Computed values

- RbTlSnSe4 in #23: r²SCAN net moment 0.0 μB/atom
- Ag2Te (silver telluride) in #63: PBE net moment 0.0 μB/atom
- CaCdPb in #186: PBE net moment 0.0 μB/atom
- YNi4As2 in P42/mnm: r²SCAN net moment 0.0 μB/atom